- orthorhombic Ag2SnS2Te (#36), +1.5% axial strain in the [100] direction: HSE06 average volume per atom 27.7 Å3/atom
- tetragonal Pt4NiHg (#123): LDA average volume per atom 14.6 Å3/atom
- monoclinic GePtS3Se (#6): vdW-DF-cx enthalpy of formation -0.49 eV per atom
- hexagonal RbCoO2 (#194): mBEEF calculated energy gap 2.00 eV
- Au2SnBi (P-6m2), P-6m2 order with 50% unlike pairs: HSE06 N(E) within ~0.4 eV of EF 0.344 states/eV per atom
- Pd2Sn3 (P63/mmc): rMS-RPBEl average volume per atom 21.4 Å3/atom
- trigonal Mn6O (#162), -1.5% axial strain in the [11-20] direction: LDA N(E) within ~0.2 eV of EF 1.148 states/eV per atom
- cubic perovskite potassium trifluoronickelate, +1.5% biaxial strain parallel to (001), zero out-of-plane strain: r2SCAN (remark: doubtful) effective mass of electrons 2.40 m_0